First-principles data

Q: What does RPBE give for ordered CoGe1.75Si0.25 (#5)?
A: The density of electronic states g(E) within roughly 0.4 eV on either side of the Fermi level is 0.418 states/eV per atom.